Computed values

Formula & Theory & Result \\
\hline
tetragonal Nb3Si2(100) on a rhombohedral Ba3W2O9(11-23) substrate & r²SCAN+rVV10 & minimum atom–atom distance between film and substrate 2.02 angstrom; interface dipole barrier 0.401 eV \\
Fm-3m Au(111) on Pnma YAlO3(110), fit 3 & r²SCAN+rVV10 & minimum atom–atom distance between film and substrate 2.27 angstrom; interface dipole barrier 1.07 eV \\
Pm-3n Mo3Ga(100) on P-1 CaGe2O5(100) & r²SCAN+rVV10 & minimum atom–atom distance between film and substrate 2.04 angstrom; interface dipole barrier -2.35 eV \\
hexagonal PtSn(10-10) on a tetragonal SnO(001) substrate & r²SCAN+rVV10 & minimum atom–atom distance between film and substrate 2.95 angstrom; interface dipole barrier 0.691 eV \\
cubic Cu(111) on a cubic GaP(111)B substrate & r²SCAN+rVV10 & minimum atom–atom distance between film and substrate 2.29 angstrom; interface dipole barrier -0.781 eV \\
hexagonal Lu(0001) on a cubic CaF2(111) substrate & r²SCAN+rVV10 & minimum atom–atom distance between film and substrate 2.13 angstrom; interface dipole barrier 1.70 eV \\
F-43m BP(110) on Fd-3m Si(100), fit 3 & r²SCAN+rVV10 & minimum atom–atom distance between film and substrate 2.03 angstrom \\
cubic YH2(110) on a cubic Gd2O3(110) substrate & r²SCAN+rVV10 & minimum atom–atom distance between film and substrate 2.17 angstrom; interface dipole barrier 0.591 eV \\